Calculated properties

At the r2SCAN+rVV10 on rev-vdW-DF2 geometries level, an ordered monolayer of the aminosilane C22H49NSi (O-H* + R-SiMe2(NMe2) → O-SiMe2R* + HNMe2, R = octadecyl) on α-quartz SiO2(0001) with 9.7 geminal silanols per nm² (3.25 molecules per nm², 2 per cell) (remark: this kind of calculation missed its lab check; such changes were mostly too negative) shows a change in work function on coating (the step in the vacuum level, with no band bending) of -1.38 eV.